First-principles data

1. RuAl (#221), phosphorus atoms randomly occupying aluminum lattice sites, 6.1 defects per 100 lattice sites, i.e. 12% of the Al sublattice: DFT (PBEsol) ρ_calc 8.20 g/cc, (V − V_perfect)/V_perfect at equal number of lattice sites (uncertainty ≥ 0.5 pp) -1.3 %